First-principles data

(11-20)-oriented ordered In₀.₅Al₀.₅Se surface in No. 160, 3.7 Å film by PET-OMat-S (machine-learned potential) → surface energy σ 0.0 J/m2
L12 Pt₃Cr, Ca substituting for Cr (Ca_{Cr}), 1 in 8 by PBEsol+DMFT → largest long-lived d-shell local moment in the paramagnetic state 3.653 μ_B, largest instantaneous d-electron local moment 3.865 μ_B